Simulation summary

compound & system & functional & remark & result \\
\hline
a-InGaZnO4 (cooling rate 3 K/ps) & Zn atom (bonded to 4 O at 1.92 to 2.06 Å), defect-free quenched configuration #2 & HSE06 on r2SCAN geometries & such values missed their lab check; a learned potential made the glass & nuclear quadrupole coupling constant C_Q of ⁶⁷Zn -21.4 MHz \\
added Rh atom in a-Ta4N5 & geometry-optimized from the largest cavities, site average & RPBE on r2SCAN geometries & the same calculation in r2SCAN missed its lab check; a learned potential made the glass; the glass settled further at some sites; single hops understate the barrier to diffusion & energy barrier of the most facile single hop 1.18 eV; insertion energy at the transition state of the easiest hop, with respect to bulk Rh 1.60 eV \\
non-crystalline Al2O3 carrying 7.2 fluorine atoms per nm² of surface & F atom (in F3Si; bonded to Si, and to Al of the surface) of reacted SiF4 (split into F3Si (on Al, F and O) and F (on Al)), adsorbed at an areal density of 0.90/nm² & r2SCAN on r2SCAN+rVV10 geometries & one small patch, and a learned potential made the glass; the surface is metastable, as it has a lower form; other products may be lower & atoms-in-molecules (AIM) charge on F in the ground state -0.86 e; Bader charge of F with the core hole (hole charge included) -0.05 e; change in adsorbate Bader electron population from the ground state to the core-hole state (overestimates electron transfer) 0.13 \\
(101) surface of α-cristobalite SiO2 with a single-silanol density of 4.9 nm⁻² & surface O atom (bonded to H and Si, and to Ga of the adsorbate; donating an H bond to O; level with the adsorbate-free surface's top heavy atom) beside intact adsorbed GaEt3, adsorbed at an areal density of 0.61/nm² & r2SCAN ΔSCF on r2SCAN+rVV10 geometries & its lab check passed, but had no case like this & O 1s XPS peak position on a binding-energy scale zeroed at the adsorbate-free surface's vacuum level and calibrated with one measured line 538.73 eV; O 1s CLS relative to the substrate component 0.76 eV; ΔBE_initial(O 1s) vs. substrate peak 0.65 eV; final-state component of the O 1s CLS (referenced to the substrate line) 0.11 eV \\